* Ta3Cu2Al4 (space group C2/m): PET-OMAD-S (machine-learned potential) lowest ω_opt(Γ) (< 0 if imaginary) 33.95 cm-1
* hcp elemental ruthenium (space group P6_3/mmc), -1.6% biaxial strain in the (0001) plane: GFN1-xTB (tight binding) lowest ω_opt(Γ) (< 0 if imaginary) 159.6 cm-1
* Zr2TiPd2Si3 (space group Cmc2_1): MACE-MPA-0 (machine-learned potential) lowest ω_opt(Γ) (< 0 if imaginary) 67.60 cm-1
* Ca2LaPt2PdCd3 (space group Amm2): GGA-PBEsol lowest ω_opt(Γ) (< 0 if imaginary) 58.54 cm-1
* BaCaBi (space group P4/nmm): r²SCAN lowest ω_opt(Γ) (< 0 if imaginary) 36.66 cm-1
* C7H7ClO4 (space group P-1), at 0.5 GPa: PET-MAD-S 1.6+D3(BJ) (machine-learned potential) lowest ω_opt(Γ) (< 0 if imaginary) 44.18 cm-1
* CaGeAs2O8 (space group C2/m): GGA-PBEsol lowest ω_opt(Γ) (< 0 if imaginary) -31.00 cm-1, one-third of the trace of the high-frequency dielectric tensor 3.523, isotropically averaged refractive index n(λ → ∞) 1.877
* Pb7S5Se2 (space group C2/m): GGA-PBEsol lowest ω_opt(Γ) (< 0 if imaginary) 36.75 cm-1
* ordered In0.5Ga0.5BN2 (space group I-42m): GGA-PBEsol lowest ω_opt(Γ) (< 0 if imaginary) 204.8 cm-1, one-third of the trace of the high-frequency dielectric tensor 6.326, isotropically averaged refractive index n(λ → ∞) 2.515
* Co2Au2InSb (space group P-6m2): SevenNet-l3i5 (machine-learned potential) lowest ω_opt(Γ) (< 0 if imaginary) -103.5 cm-1
* Na2PbHfSe4 (space group P2/m): GGA-PBEsol lowest ω_opt(Γ) (< 0 if imaginary) 42.03 cm-1
* calcium thioaluminate (space group I422), -0.8% uniaxial strain along [100]: GGA-PBEsol lowest ω_opt(Γ) (< 0 if imaginary) 74.94 cm-1, one-third of the trace of the high-frequency dielectric tensor 5.294, isotropically averaged refractive index n(λ → ∞) 2.301
* Ga8B4AsPSb10 (space group Cm): PET-OMAD-S (machine-learned potential) lowest ω_opt(Γ) (< 0 if imaginary) 29.12 cm-1
* ordered Mg0.25Cd0.25Zn0.5O (space group R3m): GGA-PBEsol lowest ω_opt(Γ) (< 0 if imaginary) 43.82 cm-1
* Ag3BrI2 (space group Imm2): GGA-PBEsol lowest ω_opt(Γ) (< 0 if imaginary) 22.20 cm-1
* Ba2AuO2Br (space group R-3m): GGA-PBEsol lowest ω_opt(Γ) (< 0 if imaginary) 41.75 cm-1